First-principles data

Q: What does DFT-PBE give for a (10-10) slab of epsilon-tantalum(III) nitride (space group P-62m) (t_film = 15.1 Å)?
A: The average nearest-neighbor distance is 2.047 Å, the vertical distance between the film's topmost and bottommost nuclei is 13.56 Å and the shortest interatomic distance is 1.925 Å.

Task: estimate the DFT-PBEsol result for a (010) slab of monoclinic Ge5SSe2Te2 (space group Cm) (t_film = 6.0 Å) (remark: doubtful: the cell's symmetry or starting geometry may have kept it from a lower structure).
Answer: average nearest-neighbor distance 2.511 Å, vertical distance between the film's topmost and bottommost nuclei 4.101 Å and shortest interatomic distance 2.216 Å

Q: What does DFT-r2SCAN give for a (010) slab of orthorhombic mercury zinc telluride Hg2ZnTe3 (space group Imm2) (t_film = 20.6 Å)?
A: The average nearest-neighbor distance is 2.707 Å, the vertical distance between the film's topmost and bottommost nuclei is 18.33 Å and the shortest interatomic distance is 2.623 Å.

Task: estimate the DFT-PBEsol result for a (001) slab of tetragonal tantalum disilicide (TaSi2) (space group I4/mmm) (t_film = 12.3 Å).
Answer: average nearest-neighbor distance 2.584 Å, vertical distance between the film's topmost and bottommost nuclei 10.42 Å and shortest interatomic distance 2.533 Å

Q: What does DFT-PBE give for a (10-10) slab of trigonal intermetallic TiNi2Al3 (space group P-3m1) (t_film = 9.7 Å)?
A: The average nearest-neighbor distance is 2.469 Å, the vertical distance between the film's topmost and bottommost nuclei is 8.843 Å and the shortest interatomic distance is 2.365 Å.

Task: estimate the DFT (LDA) result for a (111) slab of cubic intermetallic AuSn2 (space group Fm-3m) (t_film = 11.5 Å).
Answer: average nearest-neighbor distance 2.838 Å, vertical distance between the film's topmost and bottommost nuclei 9.405 Å and shortest interatomic distance 2.817 Å

Task: estimate the PBE+D3(BJ) result for a sheet of trigonal Pt3Se4Te2 (space group P3m1) (2 monolayers).
Answer: average nearest-neighbor distance 2.581 Å, thickness between the outermost atoms 27.24 Å and average spacing between adjacent layers 14.69 Å

Q: What does DFT-PBEsol give for a (11-20) slab of trigonal cadmium zinc sulfide CdZnS2 (space group P3m1) (t_film = 3.9 Å)?
A: The average nearest-neighbor distance is 2.318 Å, the vertical distance between the film's topmost and bottommost nuclei is 2.626 Å and the shortest interatomic distance is 2.235 Å.